DFT results

ThI₃Cl in C2/m by r2SCAN+rVV10 shifted to the HSE06 gap => index of refraction at 589 nm along a principal axis tilted 41° from a 2.10, refractive index at 589 nm at 32° to the c axis 2.14, refractive index n_b at 589 nm 2.26